GaNaTe2 (space group I4/mcm, #140) by r2SCANh -> formation energy per atom -0.75 eV per atom
calcium gallium silicide (Ca<sub>3</sub>Ga<sub>2</sub>Si<sub>2</sub>) (space group No. 71) by DFT (r2SCAN) -> bulk modulus B 55 GPa
titanium cobalt germanide (TiCoGe) (space group No. 189) by DFT (r2SCAN) -> bulk modulus B 168 GPa
beryllium cadmium tin phosphide (BeCdSn<sub>2</sub>P<sub>4</sub>) (space group No. 82) by Boltzmann equation in r2SCAN+rVV10 -> Wigner coherence term as a fraction of the total lattice thermal conductivity at 300 K (r2SCAN, Boltzmann transport) 0.28 %, highest-to-lowest directional ratio of lattice thermal conductivity κ<sub>l</sub> at 300 K obtained by solving the BTE with r2SCAN force constants 1.10, minimum over directions of the lattice thermal conductivity κ<sub>l</sub> at 300 K from r2SCAN Boltzmann transport 17.52 W/mK, average phonon linewidth-to-frequency ratio at 300 K from the Boltzmann transport equation with r2SCAN 0.56 %, BTE-calculated mean phonon thermal conductivity κ<sub>ph</sub> at 300 K using the r²SCAN functional 18.70 W/mK
CaHgO2 (space group R-3m), compare: mixture by DFT (PBEsol) -> volume calculated with the PBEsol functional 16.99 Å³ per atom, E<sub>form</sub> at the PBEsol level -1.814 eV per atom
AlPO<sub>4</sub> (space group No. 82) by DFT (r2SCAN) -> maximum zone-center phonon frequency without the nonanalytic correction 1119 cm⁻¹, wavenumber of the most intense Raman band in the 120–400 cm⁻¹ region 310 cm⁻¹, differential Raman cross-section per unit volume of the most intense peak between 120 and 400 cm⁻¹ 38.1 10⁻⁹ per cm and steradian, area of the most intense Raman band in the 120–400 cm⁻¹ range as a percentage of the full-spectrum area 59 %, total Raman scattering efficiency in the 120–400 cm⁻¹ range (excluding LO modes) 47.8 10⁻⁹ per cm and steradian
SrCaPb intermetallic (space group No. 62) by strained cells' levels (r2SCAN, without spin-orbit coupling) -> hole deformation potential Ξ<sub>h</sub> 3.5 eV
lutetium aluminum oxide (Lu<sub>3</sub>AlO<sub>6</sub>) (space group No. 11) by r2SCAN+rVV10 -> density ρ 8.75 g/cm^3, cohesive energy per atom 7.18 eV per atom